First-principles data

r2SCAN meta-GGA gives Pd2Th5O12 (Cmmm) an energy of formation of -3.35 eV per atom. r2SCAN meta-GGA predicts that AlGa₂N₃ (No. 44) has a shear modulus of 119 GPa and a Young's modulus of 297 GPa.